First-principles data

When CaY2Pt2 in P4/mbm is calculated with DFT-r2SCAN, the imaginary part of the interband dielectric function at 0.5 eV is 74, the imaginary part of the interband dielectric function at 0.75 eV is 47, the imaginary part of the interband dielectric function at 1 eV is 32, the imaginary part of the interband dielectric function at 1.25 eV is 25, the imaginary part of the interband dielectric function at 1.5 eV is 21 and the imaginary part of the interband dielectric function at 2 eV is 12.

When ThCu₄Au in F4̄3m, #216 is calculated with DFT-r2SCAN, the imaginary part of the interband dielectric function at 3 eV is 12 and the imaginary part of the interband dielectric function at 5 eV is 11.

When Sr4AlSb4 in P42/nmc is calculated with r2SCAN+rVV10, the imaginary part of the interband dielectric function at 0.5 eV is 19, the imaginary part of the interband dielectric function at 0.75 eV is 6.9, the imaginary part of the interband dielectric function at 1 eV is 4.9, the imaginary part of the interband dielectric function at 1.25 eV is 1.1, the imaginary part of the interband dielectric function at 1.5 eV is 1.7 and the imaginary part of the interband dielectric function at 2 eV is 4.1.

When Hf₄AlC₂Bi in P6̄m2, #187 is calculated with DFT-r2SCAN, the imaginary part of the interband dielectric function at 3 eV is 11 and the imaginary part of the interband dielectric function at 5 eV is 11.

We ran r2SCAN+rVV10 on Y₃Zr₂N₄ in P3̄m1, #164 and found that its imaginary part of the interband dielectric function at 0.5 eV is 43, its imaginary part of the interband dielectric function at 0.75 eV is 42, its imaginary part of the interband dielectric function at 1 eV is 29, its imaginary part of the interband dielectric function at 1.25 eV is 29, its imaginary part of the interband dielectric function at 1.5 eV is 18 and its imaginary part of the interband dielectric function at 2 eV is 9.6.

We ran DFT-r2SCAN on YPt3Al2 in P63/mmc and found that its imaginary part of the interband dielectric function at 0.5 eV is 38, its imaginary part of the interband dielectric function at 0.75 eV is 46, its imaginary part of the interband dielectric function at 1 eV is 43, its imaginary part of the interband dielectric function at 1.25 eV is 22, its imaginary part of the interband dielectric function at 1.5 eV is 16 and its imaginary part of the interband dielectric function at 2 eV is 10.

When Y₄SnTe₂S in Imma, #74 is calculated with r2SCAN+rVV10, the imaginary part of the interband dielectric function at 3 eV is 7.2 and the imaginary part of the interband dielectric function at 5 eV is 8.5.

When CaMg4In2 in P42/mnm is calculated with DFT-r2SCAN, the imaginary part of the interband dielectric function at 3 eV is 9.0 and the imaginary part of the interband dielectric function at 5 eV is 2.8.

We ran DFT-r2SCAN on Y₂Ni₅Zn₁₂ in R3̄m, #166 and found that its imaginary part of the interband dielectric function at 0.5 eV is 123, its imaginary part of the interband dielectric function at 0.75 eV is 75, its imaginary part of the interband dielectric function at 1 eV is 47, its imaginary part of the interband dielectric function at 1.25 eV is 31, its imaginary part of the interband dielectric function at 1.5 eV is 22 and its imaginary part of the interband dielectric function at 2 eV is 14.

When NbCo₉Al₂ in P4/mmm, #123 is calculated with DFT-r2SCAN, the imaginary part of the interband dielectric function at 3 eV is 18 and the imaginary part of the interband dielectric function at 5 eV is 6.8.

We ran DFT-r2SCAN on Co₈Au in I4/mmm, #139 and found that its imaginary part of the interband dielectric function at 0.5 eV is 91, its imaginary part of the interband dielectric function at 0.75 eV is 52, its imaginary part of the interband dielectric function at 1 eV is 39, its imaginary part of the interband dielectric function at 1.25 eV is 36, its imaginary part of the interband dielectric function at 1.5 eV is 25 and its imaginary part of the interband dielectric function at 2 eV is 21.

When V₄Cr₂Ga in R3̄m, #166 is calculated with DFT-r2SCAN, the imaginary part of the interband dielectric function at 3 eV is 25 and the imaginary part of the interband dielectric function at 5 eV is 9.8.

When Y5ScAg6 in Cmmm is calculated with DFT-r2SCAN, the imaginary part of the interband dielectric function at 0.5 eV is 64, the imaginary part of the interband dielectric function at 0.75 eV is 51, the imaginary part of the interband dielectric function at 1 eV is 19, the imaginary part of the interband dielectric function at 1.25 eV is 9.2, the imaginary part of the interband dielectric function at 1.5 eV is 7.1 and the imaginary part of the interband dielectric function at 2 eV is 6.3.

When TaV₂Sn in P4/mmm, #123 is calculated with DFT-r2SCAN, the imaginary part of the interband dielectric function at 3 eV is 17 and the imaginary part of the interband dielectric function at 5 eV is 9.4.

We ran DFT-r2SCAN on PaCuGe in P6̄m2, #187 and found that its imaginary part of the interband dielectric function at 3 eV is 10 and its imaginary part of the interband dielectric function at 5 eV is 13.

When ScTa₂S₆ in C2/m, #12 is calculated with r2SCAN+rVV10, the imaginary part of the interband dielectric function at 3 eV is 7.2 and the imaginary part of the interband dielectric function at 5 eV is 6.2.